DFT results

[r²SCAN+D3(BJ)] dolomite CaMgC2O6 in R-3 (remark: doubtful): mh* (harmonic average over directions) = 4.055 mₑ
[r²SCAN] Li3LaAs2 in P-3m1: mh* (harmonic average over directions) = 0.482 mₑ
[r²SCAN] Sn2ZnS2Se in Cmc21: mh* (harmonic average over directions) = 0.627 mₑ
[GGA-PBEsol] LaBi4ScO9 in Cm: mh* (harmonic average over directions) = 1.308 mₑ
[rVV10] C6H20Cl2N2O10 in C2/c, at 3 GPa (remark: doubtful): mh* (harmonic average over directions) = 7.787 mₑ
[r²SCAN+rVV10] PbSnSSe in Pmm2 (remark: doubtful): mh* (harmonic average over directions) = 0.201 mₑ
[GGA-PBEsol] PbCd2ZnSe4 in P1, P1 order with 58% unlike pairs: mh* (harmonic average over directions) = 0.643 mₑ, total energy minus that of the Cm configuration in which 46% of pairs are unlike = -11.89 meV atom⁻¹
[TASK] C9H8ClNO3 in P-1, at 1.5 GPa: mh* (harmonic average over directions) = 3.763 mₑ
[GGA-PBEsol] USnO4 in I41/amd (remark: doubtful: the gap is so narrow that the bands may be inverted): mh* (harmonic average over directions) = 0.691 mₑ
[GGA-PBEsol] LiLa2AuO2S2 in P-4m2: mh* (harmonic average over directions) = 0.580 mₑ, shear modulus (VRH average) = 37.08 GPa, modulus of elasticity (Hill average) = 96.75 GPa, single-crystal elastic constant C11 = 161.5 GPa, single-crystal elastic constant C12 = 50.79 GPa
[r²SCAN+D3(BJ)] NaH2I in P21/m (remark: doubtful): mh* (harmonic average over directions) = 1.288 mₑ
[mBEEF] SnPtS4 in P-4m2 (remark: doubtful): mh* (harmonic average over directions) = 1.044 mₑ
[r²SCAN] Ge4SSe2Te in P4mm (remark: doubtful: the gap is so narrow that the bands may be inverted): mh* (harmonic average over directions) = 0.094 mₑ
[r²SCAN] Cs2NaYbCl6 in Fm-3m (remark: doubtful): mh* (harmonic average over directions) = 1.790 mₑ
[r²SCAN+D3(BJ)] CO2 in Pa-3 (remark: doubtful): mh* (harmonic average over directions) = 4.271 mₑ
[HSE06+D3(BJ)] C6H6N4O2 in P-1, -2% biaxial strain in the (100) plane (remark: doubtful): mh* (harmonic average over directions) = 4.416 mₑ